DFT results

* ordered Ge0.5Si0.5O2 [Cmmm, #65]: rigid-ion Morse (force field) lowest q = 0 optical phonon frequency ν_opt (minus sign if imaginary) 189.3 cm⁻¹
* ordered ZnSe0.5Te0.5 [P3m1, #156], (11-20) in-plane biaxial strain of -1%: Stillinger-Weber (force field) lowest q = 0 optical phonon frequency ν_opt (minus sign if imaginary) 75.94 cm⁻¹
* ordered CoGe0.25Si0.75 [R3, #146], under 4 GPa: DFT (LDA) lowest q = 0 optical phonon frequency ν_opt (minus sign if imaginary) 191.0 cm⁻¹
* lithium magnesium niobium oxide (Li2MgNb2O7) [I4/mmm, #139]: MACE-MPA-0 (machine-learned potential) lowest q = 0 optical phonon frequency ν_opt (minus sign if imaginary) -230.8 cm⁻¹
* SiCO4 [P2], +3% biaxial strain in the (001) plane: DFT-PBEsol lowest q = 0 optical phonon frequency ν_opt (minus sign if imaginary) 89.67 cm⁻¹
* vanadium indium oxide (V3InO6) [R3, #146]: PET-OMat-S (machine-learned potential) lowest q = 0 optical phonon frequency ν_opt (minus sign if imaginary) 156.4 cm⁻¹
* scandium gallium nitride (Sc2GaN3) [P-3m1, #164], (0001) in-plane biaxial strain of +1%: DFT-PBEsol lowest q = 0 optical phonon frequency ν_opt (minus sign if imaginary) 114.3 cm⁻¹, ⟨ε∞⟩ 9.731, directionally averaged long-wavelength refractive index 3.119
* Ge2Zn3As2O2 [I4/mmm, #139]: SevenNet-0 (machine-learned potential) lowest q = 0 optical phonon frequency ν_opt (minus sign if imaginary) -321.3 cm⁻¹
* TiNiTe4 [P2/m]: MACE-MPA-0 (machine-learned potential) lowest q = 0 optical phonon frequency ν_opt (minus sign if imaginary) -90.65 cm⁻¹
* lanthanum lutetium oxide (LaLuO3) [P21/m, #11]: MACE-MPA-0 (machine-learned potential) lowest q = 0 optical phonon frequency ν_opt (minus sign if imaginary) 72.75 cm⁻¹
* Mg3SeTe2 [Imm2, #44]: DFT-PBEsol lowest q = 0 optical phonon frequency ν_opt (minus sign if imaginary) 48.98 cm⁻¹, ⟨ε∞⟩ 5.381, directionally averaged long-wavelength refractive index 2.320
* InSc2BN4 [P3m1, #156]: DFT-PBE lowest q = 0 optical phonon frequency ν_opt (minus sign if imaginary) -306.6 cm⁻¹
* lithium manganese oxide (Li2MnO2) [P-3m1, #164], uniaxial strain ∥ [0001]: +1.5%: PBEsol+U lowest q = 0 optical phonon frequency ν_opt (minus sign if imaginary) 211.6 cm⁻¹
* cesium copper aluminum chloride (Cs2CuAlCl6) [P-3m1, #164]: DFT-PBEsol (remark: doubtful) lowest q = 0 optical phonon frequency ν_opt (minus sign if imaginary) 18.29 cm⁻¹
* PtAg3 intermetallic [Pm-3m, #221], (001) in-plane biaxial strain of +1.5%: SevenNet-l3i5 (machine-learned potential) lowest q = 0 optical phonon frequency ν_opt (minus sign if imaginary) 102.4 cm⁻¹
* iridium cobalt silicide (IrCoSi4) [R-3m, #166]: SevenNet-l3i5 (machine-learned potential) lowest q = 0 optical phonon frequency ν_opt (minus sign if imaginary) 87.42 cm⁻¹